PBE run on rock salt hafnium monocarbide, (001)-oriented surface, 7.0 Å film finished: ⟨d_NN⟩ = 2.279 angstrom, separation of the film's two opposite outermost atomic planes = 4.632 angstrom, minimum atomic pair distance r_min = 2.241 angstrom
PBEsol run on orthorhombic SrNiO2 (Cmcm), (001)-oriented surface, 5.6 Å film finished: ⟨d_NN⟩ = 2.010 angstrom, separation of the film's two opposite outermost atomic planes = 3.805 angstrom, minimum atomic pair distance r_min = 1.805 angstrom
PBE run on monoclinic ordered MgSe0.25Te0.75 (Cm), (010)-oriented surface, 6.8 Å film finished: ⟨d_NN⟩ = 2.664 angstrom, separation of the film's two opposite outermost atomic planes = 4.965 angstrom, minimum atomic pair distance r_min = 2.515 angstrom
PBE run on orthorhombic MgTiN2 (Pnma), (001)-oriented surface, 10.7 Å film finished: ⟨d_NN⟩ = 1.963 angstrom, separation of the film's two opposite outermost atomic planes = 8.987 angstrom, minimum atomic pair distance r_min = 1.814 angstrom
PBE run on rhombohedral TaVC2 (R-3m), (11-20)-oriented surface, 9.2 Å film finished: ⟨d_NN⟩ = 2.085 angstrom, separation of the film's two opposite outermost atomic planes = 7.760 angstrom, minimum atomic pair distance r_min = 1.955 angstrom
r²SCAN+D3(BJ) run on gamma-gallium(II) selenide, free-standing 2D crystal, 1 layer finished: ⟨d_NN⟩ = 2.446 angstrom, thickness between the outermost atoms = 4.756 angstrom, cell length a = 3.751 angstrom
rVV10 run on orthorhombic ordered W0.5Mo0.5O3 (Amm2), free-standing 2D crystal, 2 layers finished: ⟨d_NN⟩ = 1.817 angstrom, thickness between the outermost atoms = 13.68 angstrom, average interlayer spacing = 7.223 angstrom
r²SCAN+D3(BJ) run on hexagonal ordered GaTe0.5Se0.5 (P63mc), free-standing 2D crystal, 1 layer finished: ⟨d_NN⟩ = 2.497 angstrom, thickness between the outermost atoms = 4.844 angstrom, cell length a = 3.917 angstrom
PBEsol run on orthorhombic NbIrSi (Pnma), (010)-oriented surface, 7.6 Å film finished: ⟨d_NN⟩ = 2.454 angstrom, separation of the film's two opposite outermost atomic planes = 5.976 angstrom, minimum atomic pair distance r_min = 2.338 angstrom
PBE run on YScInN3, slab model of the (110) surface, about 10 Å thick, with Al for the outermost Y finished: ⟨d_NN⟩ = 2.116 angstrom, thickness between the outermost atoms = 7.101 angstrom, substituent–host NN distance in the slab = 1.967 angstrom
PBEsol run on orthorhombic Fe5CoNi2 (Cmm2), (010)-oriented surface, 7.7 Å film finished: ⟨d_NN⟩ = 2.391 angstrom, separation of the film's two opposite outermost atomic planes = 5.877 angstrom, minimum atomic pair distance r_min = 2.329 angstrom
PBE run on Li2HfF6 (P-31m), (11-20) surface, 7.5 Å film finished: ⟨d_NN⟩ = 1.898 angstrom, separation of the film's two opposite outermost atomic planes = 7.005 angstrom, minimum atomic pair distance r_min = 1.705 angstrom
PBE run on B1 aluminum arsenide, (001)-oriented surface, 8.0 Å film finished: ⟨d_NN⟩ = 2.594 angstrom, separation of the film's two opposite outermost atomic planes = 5.496 angstrom, minimum atomic pair distance r_min = 2.531 angstrom
PBE+D3(BJ) run on orthorhombic ordered In0.5Ga0.5Se (Pmn21), free-standing 2D crystal, 1 layer finished: ⟨d_NN⟩ = 2.510 angstrom, thickness between the outermost atoms = 5.161 angstrom, cell length a = 3.880 angstrom, lattice constant b = 6.750 angstrom
PBE run on orthorhombic IrMoO5 (Amm2), (010)-oriented surface, 9.9 Å film finished: ⟨d_NN⟩ = 1.883 angstrom, separation of the film's two opposite outermost atomic planes = 8.772 angstrom, minimum atomic pair distance r_min = 1.770 angstrom
PBEsol run on hexagonal iron(II) telluride, (11-20)-oriented surface, 4.0 Å film finished: ⟨d_NN⟩ = 2.575 angstrom, separation of the film's two opposite outermost atomic planes = 3.111 angstrom, minimum atomic pair distance r_min = 2.491 angstrom
PBEsol run on palladium, slab model of the (111) surface, about 11 Å thick, with Co for the outermost Pd finished: ⟨d_NN⟩ = 2.567 angstrom, thickness between the outermost atoms = 8.475 angstrom, substituent–host NN distance in the slab = 2.523 angstrom
PBE run on rhombohedral PbCdSSe (R3m), (11-20)-oriented surface, 6.3 Å film finished: ⟨d_NN⟩ = 2.581 angstrom, separation of the film's two opposite outermost atomic planes = 4.370 angstrom, minimum atomic pair distance r_min = 2.444 angstrom
PBE run on trigonal yttrium oxyselenide (P-3m1), (11-20)-oriented surface, 5.8 Å film finished: ⟨d_NN⟩ = 2.345 angstrom, separation of the film's two opposite outermost atomic planes = 4.321 angstrom, minimum atomic pair distance r_min = 2.157 angstrom
PBEsol run on tetragonal InGa2PAs2 (I-4m2), (100)-oriented surface, 8.1 Å film finished: ⟨d_NN⟩ = 2.431 angstrom, separation of the film's two opposite outermost atomic planes = 6.746 angstrom, minimum atomic pair distance r_min = 2.334 angstrom
r2SCAN run on Ag (R-3m), (11-20) surface, 4.3 Å film finished: ⟨d_NN⟩ = 2.798 angstrom, separation of the film's two opposite outermost atomic planes = 2.776 angstrom, minimum atomic pair distance r_min = 2.768 angstrom
PBEsol run on monoclinic MgNiTe4 (P21/c), (001)-oriented surface, 6.7 Å film finished: ⟨d_NN⟩ = 2.588 angstrom, separation of the film's two opposite outermost atomic planes = 5.193 angstrom, minimum atomic pair distance r_min = 2.504 angstrom
PBEsol run on TaP4 (C2/c), (001) surface, 8.3 Å film finished: ⟨d_NN⟩ = 2.238 angstrom, separation of the film's two opposite outermost atomic planes = 6.670 angstrom, minimum atomic pair distance r_min = 2.187 angstrom
PBE+D3(BJ) run on tetragonal copper monoselenide (P4/nmm), free-standing 2D crystal, 1 layer finished: ⟨d_NN⟩ = 2.437 angstrom, thickness between the outermost atoms = 3.265 angstrom, cell length a = 3.618 angstrom